Calculated properties

BaAg2In3 [C2/m] | r2SCAN | electrons per atom (filled shells, In 5p): 2.4 | band centre from the Fermi level (filled shells, In 5p): -2.55 eV